First-principles data

| compound | space group | system | functional | result |
|---|---|---|---|---|
| RbNa5Be8O11 | P-1, triclinic | - | DFT-r2SCAN | DOS effective mass m_d* of the conduction band 0.57 m_e; effective density of states at the conduction band edge at room temperature 1.1e+19 cm⁻³; energy offset of the second conduction band from the first 1.56 eV; effective hole mass 13 m_e; hole DOS effective mass 16 m_e; valence-band effective DOS at room temperature 1.5e+21 cm⁻³ |
| K2AgMnCl5 | Cmc21 | - | r²SCAN+U+rVV10 | magnetization M 0.00 Bohr magnetons per atom |
| Na3Ba2US6 | C2/m, monoclinic | - | r²SCAN+rVV10 | electron effective mass 11.00 m_e |
| Y2ZrZn6 | P6/mmm, hexagonal | - | DFT-r2SCAN | abs. cross section per particle volume (small sphere in water, 400–700 nm) 23 μm²/μm³; abs. cross section per particle volume (small sphere in water, 700–1350 nm) 6.5 μm²/μm³ |
| Np2Pu3NbN6 | C2/m | - | DFT-r2SCAN | magnetization M 0.00 Bohr magnetons per atom |
| Ag2Au9Sb | P4/mmm | 121Sb Mössbauer spectrum | DFT-r2SCAN | Sb isomer shift relative to InSb -3.51 mm/s; nuclear quadrupole coupling constant of antimony -3.58 mm/s; Sb-site V_zz 8.17 ×10²¹ V/m²; antimony electric field gradient (EFG) asymmetry parameter 0.00 |
| TlAg2MnCl6 | P1, triclinic | - | DFT-r2SCAN | average on-site plus induced spin moment μ_s per Mn 4.02 μ_B |
| La5Ti2O12 | C2/m | - | DFT-r2SCAN | occupation n_2p per O atom 4.8; normalized first moment of the occupied O 2p projected density of states about E_F -1.51 eV |
| BaAu2 | I4_1/amd, tetragonal | - | DFT-r2SCAN | shortest Au–Au distance 2.73 angstrom; Ba–Au nearest-neighbor distance 3.46 angstrom |
| Na8GeSi6O18 | R-3m, rhombohedral | - | DFT-HSE06 | calculated E_gap 6.18 eV |
| Zr6RuZn5 | Cmmm | - | DFT-r2SCAN | ΔE_f -0.37 eV atom⁻¹ |
| TlAgCu2Br4 | I222, orthorhombic | - | r²SCAN+rVV10 | DOS effective mass m_d* of the conduction band 0.74 m_e; effective density of states at the conduction band edge at room temperature 1.6e+19 cm⁻³; energy offset of the second conduction band from the first 1.04 eV; effective hole mass 1.3 m_e; hole DOS effective mass 1.4 m_e; valence-band effective DOS at room temperature 4.4e+19 cm⁻³ |